At the DFT (r2SCAN) level, Sc₁₅GdBa₁₆O₄₀ [Pm, No. 6] shows a G of 51 GPa and a Young's modulus of 131 GPa.